First-principles data

Task: estimate the HSE06-D3(BJ)//r2SCAN+rVV10 with a ωB97M-V cluster correction result for the etch step (*O)TiF3 + HF(g) + H2O(g) → *OH + H2O(g) + TiF4(g) (HF breaking the last Ti-O back bond, with H2O as the proton's relay; once the site has reacted with 2 HF; Ti in place of the reacting Si atom; the site also has a dative bond to *OH) on α-cristobalite SiO2(101) with 4.9 single silanols per nm² (1.63 nm² cell) (remark: not checked against measurements).
Answer: co-adsorption energy of the two reactant molecules (negative if bound) -1.13 eV, overall reaction energy (isolated reactants to isolated products) 0.45 eV, reaction energy from separated reactants to adsorbed products -1.36 eV and combined desorption energy of the two volatile products 1.81 eV

Q: What does HSE06-D3(BJ)//r2SCAN+rVV10 with a ωB97M-V cluster correction give for the etch step (*N)2(*NH)Ge(NH2) + HF(g) + H2O(g) → (*N)2(*NH)GeF + H2O(g) + NH3(g) (HF replacing NH2, with H2O as the proton's relay; Ge in place of the reacting Si atom) on β-Si₃N₄(0001) with a mixed termination of 6.0 NH₂ nm⁻² and 6.0 NH nm⁻² (simulation box with 1.50 nm² in-plane area) (remark: not checked against measurements)?
A: The co-adsorption energy of the two reactant molecules (negative if bound) is -1.23 eV, the overall reaction energy (isolated reactants to isolated products) is -0.57 eV, the reaction energy from separated reactants to adsorbed products is -1.28 eV and the combined desorption energy of the two volatile products is 0.72 eV.

Task: estimate the RPBE//r2SCAN+rVV10 result for the etch step (*Si)3SiH + H2O(g) + H2O(g) → (*Si)2SiH(OH) + *SiH + H2O(g) (H2O breaking the Si-Si back bond, with a second H2O as the proton's relay) on Si(111), with one H on each top Si atom (1.15 nm² cell) (remark: not checked against measurements).
Answer: co-adsorption energy of both molecules before reaction (negative if bound) 0.02 eV, overall reaction energy, separated reactants to separated products 0.66 eV, reaction energy from the separated reactants to the adsorbed products, before desorption 0.52 eV and desorption energy of the product molecule 0.13 eV

Q: What does rev-vdW-DF2//r2SCAN+rVV10 give for the etch step (*Ge)(*GeH)(*Si)Si(OH) + HF(g) + H2O(g) → (*GeH)(*Si)SiF(OH) + *GeH + H2O(g) (HF breaking the Si-Ge back bond, with H2O as the proton's relay) on Si0.5Ge0.5(100), with OH on each dimer's Si and H on its Ge, on alternate sides of the row (at the Si that starts bonded to O at 1.66, Si at 2.36, Ge at 2.39 and Ge at 2.47 Å, whose 2.39 Å bond breaks, 1.22 nm² cell) (remark: not checked against measurements; one random arrangement of the alloy)?
A: The co-adsorption energy of the two reactant molecules (negative if bound) is -1.21 eV, the overall reaction energy (isolated reactants to isolated products) is -0.60 eV, the reaction energy from separated reactants to adsorbed products is -1.04 eV and the desorption energy E_des of the volatile product is 0.43 eV.